gaseous ScCl2(OtBu), name: (tert-butoxo)dichloroscandium | ωB97M-V without VV10//ωB97X-D3(BJ) (remark: not checked against measurements) | electronic contribution to the mean static polarizability: 17.4 Å^3